{"compound": "BN", "space_group": "F-43m", "system": "Fe on B's site, charge -2, 3 unpaired electrons", "method": "r²SCAN", "off-center displacement of Fe [Å]": 0.01}